Simulation summary

| Compound | Space group | System | Method | Remark | Result |
|---|---|---|---|---|---|
| (100) ZnRh₂Ca₂ surface | C2/c, No. 15 | 14.1 Å thick film | r2SCAN | - | surface energy 1.13 J/m2 |
| YbZnSn | P63mc | (10-10) surface, 11.9 Å film | r²SCAN+SOC | doubtful | density of states within about 0.2 eV of the Fermi level 4.181 states/eV per atom |
| CoMn₂O₆ | C2/m, No. 12 | - | rVV10 | not the ground state | density of states within about 0.4 eV of the Fermi level 0.531 states/eV per atom; spin polarisation near the Fermi level -13.83 %; largest spin moment on one atom 2.526 μB |
| ordered In₀.₈₇₅Ga₀.₁₂₅P₀.₆₂₅As₀.₃₇₅ | P3m1, No. 156 | neutral P vacancy (site 2 of 5), pure-element reservoirs, 48-atom supercell | LDA | doubtful: it includes the strain energy of another functional's geometry | formation energy 2.71 eV |
| PbIn₂F₄ | - | isolated sheet | vdW-DF2 | - | calculated widest gap near the Fermi level 2.856 eV; calculated gap between filled and empty levels 2.856 eV |
| W₂NbS₃Te₃ | Cm, No. 8 | isolated sheet, 2-layer | rVV10 | - | density of states within about 0.2 eV of the Fermi level 0.452 states/eV per atom |
| Cs2Ge3Te5 | C2/m | (010) surface, 8.7 Å film | LDA | - | calculated band gap 0.00 eV |
| SrLi₄As₂ | R-3m, No. 166 | - | HSE06 | - | electron effective mass 0.38 m_e |
| (100) GaZnTiZr surface | I-4m2, No. 119 | 8.3 Å thick film | LDA | doubtful: it includes the strain energy of another functional's geometry | surface energy 2.08 J/m2 |
| Cs2AlGaC4O12 | P-1 | - | TPSS | doubtful: it includes the strain energy of another functional's geometry | energy of mixing from CsAlC2O6 and CsGaC2O6 in the R-3 structure 0.790 meV/atom |
| Li2TaO3 | C2/m | - | HSE06 | - | volume 9.5 Å³/atom |
| La₂BaSe₃ | P-3m1, No. 164 | neutral La on the Ba site, pure-element reservoirs, 24-atom supercell | WC | doubtful: it includes the strain energy of another functional's geometry | formation energy 0.69 eV |
| HfZr5Ru4 | P4/mmm | Pt substituting for Ru (site 1 of 2), 12.5% Pt | r²SCAN-L | - | density of states within about 0.4 eV of the Fermi level 0.652 states/eV per atom |
| Zr₃Se₂Te₄ | P-3m1, No. 164 | substitutional Ta on the Zr site (next to 6 Te), 1 in every 12 substituted | LDA | doubtful: it includes the strain energy of another functional's geometry | substitution energy 1.83 eV |
| CuYSrS₃ | Cmcm, No. 63 | substitutional P on the S site (5-fold site), 1 in every 18 substituted | PBEsol | - | substitution energy 2.65 eV |
| Ta3NbMn2In2 | I4/mmm | - | MACE-MPA-0 (machine-learned potential) | - | formation energy 0.03 eV/atom |
| ordered Na₀.₅Li₀.₅H₃Si₂O₆ | Cc, No. 9 | - | r2SCAN | - | volume 10.4 Å³/atom |
| (100) CrInScF₆ surface | C2, No. 5 | 8.7 Å thick film | r²SCAN+rVV10 | - | electron affinity 2.99 eV |
| SrMg3SnN4 | Cm | - | optPBE-vdW | - | calculated smallest direct gap 1.056 eV |
| ordered Ru₅Si₀.₅Ge₀.₅ | C2/m, No. 12 | - | WC | - | density of states within about 0.4 eV of the Fermi level 1.065 states/eV per atom |
| AlIn₂Sc₄N₇ | C2/m, No. 12 | substitutional Ti on the Sc site (site 2 of 2), 1 in every 8 substituted | HSE06 | doubtful: it includes the strain energy of another functional's geometry | substitution energy 1.19 eV |
| Hf2TiS4Se2 | P-3m1 | Cl substituting for S (next to 3 Ti), 25% Cl | rev-vdW-DF2 | - | calculated gap between filled and empty levels 0.000 eV |
| TiTa4Mn5 | P4/mmm | - | WC | - | density of states within about 0.2 eV of the Fermi level 0.612 states/eV per atom |
| (11-20) Cu₂Hf surface | P6/mmm, No. 191 | 10.6 Å thick film | vdW-DF3-opt2 | - | calculated band gap 0.00 eV |
| Al₇Pd₂Y₃ | R-3m, No. 166 | - | SG4 | - | density of states within about 0.4 eV of the Fermi level 0.494 states/eV per atom |
| Ni₂PtCoFe₄ | Pmm2, No. 25 | - | vdW-DF | - | density of states within about 0.4 eV of the Fermi level 0.905 states/eV per atom; spin polarisation near the Fermi level -52.43 %; largest spin moment on one atom 2.775 μB |
| (11-20) Ag₂AuPt surface | P-6m2, No. 187 | 7.0 Å thick film | MS-PBEl | - | calculated band gap 0.00 eV |
| Yb2CdS4 | I41/amd | Ag substituting for Cd, 1 in 4 | vdW-DF2 | - | substitution energy 1.83 eV |
| Pt₅Pd₄ | I4/mmm, No. 139 | - | PET-OMat-S (machine-learned potential) | - | shear modulus (Hill average) 42.67 GPa; Young's modulus (Hill average) 119.8 GPa; elastic constant C11 283.8 GPa; elastic constant C12 146.1 GPa; elastic constant C13 193.0 GPa; elastic constant C33 237.3 GPa |
| VNbTa₆C₄ | P3m1, No. 156 | - | MS1 | - | calculated gap between filled and empty levels 0.000 eV |
| (101) GaNb₄Ge surface | P4/mcc, No. 124 | 8.0 Å thick film | r2SCAN | - | density of states within about 0.2 eV of the Fermi level 0.774 states/eV per atom |
| SnPd₅ | R32, No. 155 | - | HISS+SOC | - | volume 15.5 Å³/atom |